Calculated properties

Crystal, Symmetry, System, Functional, Remark, Result, experimental value
HfLi2O3, Cmmm, -, HSE06 hybrid DFT, doubtful: two programs disagree under PBEsol, computed minimum direct energy gap 6.210 eV, -
chalcopyrite-type SnZnP2, -, -3% uniaxial strain along [110], r2SCAN meta-GGA, -, E_strained − E_unstrained 7.657 meV/atom; uniaxial stress σ (positive in tension) -3.667 GPa, -
GeSi3, P3m1, +1.2% biaxial strain in the (0001) plane, Tersoff (force field), -, atomic volume 21.0 Å^3/atom, -
Ba2SF2, P-3m1, on the lattice of Sr2SF2, r2SCAN meta-GGA, -, ⟨d_NN⟩ 2.623 angstrom; average of the 4 shortest interatomic distances from the Ba site 2.543 angstrom, -
SnCaS2, P4/mmm, -3% biaxial strain in the (001) plane, DFT-LDA, -, E_strained − E_unstrained 24.25 meV/atom; avg. in-plane stress (+ = tension) -6.205 GPa, -
Te4Sb3AsCl4, Cm, -3% biaxial strain in the (001) plane, rVV10, -, E_strained − E_unstrained 7.114 meV/atom; avg. in-plane stress (+ = tension) -1.185 GPa, -
GeSe, P3m1, -, TASK, -, computed E_g 0.68 eV, "GeSe (orthorhombic, Pnma): band gap = 1.16 eV"
VScB4, Immm, on the lattice of ScTaB4, r2SCAN meta-GGA, -, room-temperature resistivity 17.1 μΩ-cm, -